First-principles data

According to r2SCAN+SOC, GaIn3AsPSb2 (Cm) has an alloy formation enthalpy from the Cm parent compounds In3GaAs2Sb2 and In3GaP2Sb2 of -0.754 meV atom⁻¹.